DFT results

PBEsol+DMFT at 600 K predicts that TlCrCl3 (C2/c) (double counting: following, kelvin: 600) has a magnetic ions' share of the states at the poorer edge of the gap by DMFT, taken as 0 if there is no gap or a wide band sets it of 72 %.